Computed values

1. HgSnAsBi (space group R3m, No. 160): PBE average DOS within approximately ±0.2 eV of the Fermi level 0.439 states/eV per atom, ⟨v_F⟩ 4.320 10⁵ m/s